{"compound": "MgLa2RhO6", "space_group": "P21/c", "system": "(010) surface, 11.2 Å film", "method": "DFT (r2SCAN)", "maximum local spin moment [μB]": 0.549, "average DOS within approximately ±0.2 eV of the Fermi level [states/eV per atom]": 0.215, "near-E_F spin polarization [%]": -91.07}
{"compound": "6R-tantalum(IV) sulfide", "space_group": "R3m, #160", "system": "vanadium substitutional on Ta (site 2 of 2), substitution level 1/8", "method": "HSE12s", "maximum local spin moment [μB]": 1.971}